Calculated properties

tetragonal Sc2Te (I4/mmm, tetragonal) by HSE06 hybrid DFT => calculated band gap 0.00 eV